Calculations on an In-on-Cd substitution in Ag2CdSnSe4 (Pm) (sublattice concentration 1/4) with DFT-HSE06 (remark: doubtful: it includes the strain energy of another functional's geometry) yield a substitution energy of -0.47 eV.
With r²SCAN+D3(BJ)+SOC, we obtain for a (11-20) slab of BaCa2Br6 (P-31m) (slab thickness = 7.4 Å) an ionization potential of 7.09 eV.
With vdW-DF3-opt2, we obtain for the (100) surface of NbMo (P4/nmm) (4.5 Å film) a density of states within about 0.2 eV of the Fermi level of 1.127 states/eV per atom.
Calculations on a Zn-on-Co substitution in a sheet of CoAlCl6 (sublattice concentration 1/4) with HISS (remark: doubtful: the result may owe much to the strain of another method's geometry) yield a calculated widest gap near the Fermi level of 3.196 eV and a calculated gap between filled and empty levels of 0.205 eV.
With PET-OMat-S (machine-learned potential), we obtain for a neutral Fe vacancy defect (site 4 of 5) in Fe5Co5PtNi (Imm2) (vs. pure elements, 24 atoms/cell) a formation energy of 1.78 eV.
Calculations on a (100) slab of SrRhPdP2 (I-4m2) (slab thickness = 8.3 Å) with DFT-HSE06 (remark: doubtful: it includes the strain energy of another functional's geometry) yield a surface energy of 0.81 J/m2.
With WC, we obtain for a neutral Zr vacancy defect (site 3 of 3) in YZr5N6 (C2/m) (supercell size: 36 atoms) a density of states within about 0.4 eV of the Fermi level of 0.249 states/eV per atom.
Calculations on Sn substituting for Al (next to 6 Al and 6 Cu) in Cu3Al4 (R-3m) (25% Sn) with DFT-HSE06 yield a density of states within about 0.4 eV of the Fermi level of 0.276 states/eV per atom.
With AM05, we obtain for Ti3VC2N2 (Cm) a density of states within about 0.4 eV of the Fermi level of 0.416 states/eV per atom.
With DFT-r2SCAN, we obtain for a (11-20) slab of ZrCuAl (P-6m2) (slab thickness = 4.2 Å) a mean distance to the nearest neighbour of 2.599 Å, a distance between the film's outermost nuclei of 2.631 Å and a shortest distance between two atoms of 2.559 Å.
Calculations on a neutral Te interstitial in HgZnTe2 (C222) (24-atom cell, from the pure elements) with r²SCAN+D4 (remark: doubtful: it includes the strain energy of another functional's geometry) yield a formation energy of 1.98 eV.
With DFT-HSE06, we obtain for a (100) slab of CaNiSi3 (I4mm) (slab thickness = 8.1 Å) (remark: doubtful: it includes the strain energy of another functional's geometry) a surface energy of 1.02 J/m2.